Simulation summary

compound	symmetry	system	method	change of the net moment by a vacancy [μB]
NaCaFeReO6	P21	neutral O vacancy	r2SCAN meta-GGA	-2
tetragonal MnTi2O6	P42/mnm	neutral Mn vacancy defect (VMn)	r²SCAN+U	5